Simulation summary

CaHg2As2 (P-3m1) / r²SCAN / bulk modulus: 52 GPa